Simulation summary

| crystal | symmetry | method | r2SCAN Sommerfeld coefficient [mJ/(mol K²)] |
|---|---|---|---|
| Zr8O3N2 | C2/m, No. 12 | r2SCAN with the coupling to phonons | 11.81 |
| NbPt6Ga | Fm-3m, No. 225 | r2SCAN with the coupling to phonons | 6.17 |
| Sn4P3 | R-3m, No. 166 | r2SCAN with the coupling to phonons | 6.35 |
| Hf4Zr3N8 | C2/m, No. 12 | r2SCAN with the coupling to phonons | 10.77 |
| Ta2V3Si | P63/mmc, No. 194 | r2SCAN with the coupling to phonons | 21.92 |
| LiAg3 | I4/mmm, No. 139 | r2SCAN with the coupling to phonons | 3.09 |
| LaNbSi3 | I4mm, No. 107 | r2SCAN with the coupling to phonons | 15.35 |
| Cu5S4 | I-42m | r2SCAN with the coupling to phonons | 17.35 |